MS0 gives a Ta atom occupying a Nb lattice site in ZrNb2P (No. 63) (substitution level 1/12) a density of states within about 0.4 eV of the Fermi level of 0.492 states/eV per atom.